Computed values

compound  symmetry  system  theory  remark  result  lab value
polar orthorhombic ZrO₂  -  Si substitutional on Zr  r2SCAN with HSE06 band edges  a charge may not be stable; the host's gap may be too narrow  charge-state transition level (1-/2-) referenced to the VBM 4.93 eV; charge-state transition level (1-/2-) under the CBM 0.57 eV  -
molybdenum interstitial in amorphous GeO₂  -  most stable site in each amorphous cell, cell-averaged  PBEsol on r2SCAN geometries  not checked against measurements; a learned potential made the glass  charge-state transition level (3+/2+) referenced to the VBM 1.03 eV; charge-state transition level (2+/1+) referenced to the VBM 1.53 eV; charge-state transition level (1+/0) referenced to the VBM 2.96 eV  -
lithium ad-atom on a free-standing single sheet of hexagonal BN  -  -  rev-vdW-DF2  such values missed their lab check  charge-state transition level (1+/0) referenced to the VBM 2.32 eV; CTL (+1/0) w.r.t. vacuum -3.65 eV  -
diamond-cubic Ge  Fd3̄m, No. 227  substitutional Ag, total magnetic moment 0 μB for q = +1 and 1 μB for q = 0  DD-r2SCAN  the spin is unsure; depends on the cell's size  charge-state transition level (1+/0) referenced to the VBM 0.08 eV; charge-state transition level (1+/0) under the CBM 0.62 eV  Ge (Fd-3m): defect level above the valence band 0.035 eV (for Ag, donor, substitutional, DLTS)
ordered Hf₀.₅Zr₀.₅O₂  P1̄, No. 2  In substitutional on Zr, alloy with ordered site occupancies  DD-RSH-CAM  this method missed its lab check  charge-state transition level (3+/2+) referenced to the VBM 0.44 eV; charge-state transition level (3+/2+) under the CBM 6.08 eV; charge-state transition level (2+/1+) referenced to the VBM 1.28 eV; charge-state transition level (2+/1+) under the CBM 5.23 eV; charge-state transition level (1+/1-) referenced to the VBM 1.62 eV; charge-state transition level (1+/1-) under the CBM 4.90 eV  -
Ga-site Si in free-standing GaSe single layer  -  -  r2SCAN+rVV10  one charge is never the lowest in HSE06 (negative U); such values missed their lab check  charge-state transition level (1+/0) referenced to the VBM 1.88 eV; charge-state transition level (1+/0) under the CBM 0.71 eV; CTL (+1/0) w.r.t. vacuum -4.21 eV; charge-state transition level (0/1-) referenced to the VBM 1.95 eV; charge-state transition level (0/1-) under the CBM 0.64 eV; CTL (0/-1) w.r.t. vacuum -4.13 eV  -
monoclinic HfO2  P21/c  interstitial C, net spin 0 μB at charge +4 and 1 μB at charge +3, in a metastable form at charge +3  r2SCAN meta-GGA  one charge is never the lowest (negative U); this method missed its lab check  charge-state transition level (4+/3+) referenced to the VBM 3.70 eV; charge-state transition level (4+/3+) under the CBM 0.88 eV  -
one additional Cu atom in an amorphous SiOₓ network with x = 1.5  -  most stable site in each amorphous cell, cell-averaged  DD-PBE0 on r2SCAN geometries  not checked against measurements; the glass is a bond-switching model  charge-state transition level (1+/0) referenced to the VBM 3.18 eV; charge-state transition level (0/1-) referenced to the VBM 3.65 eV  -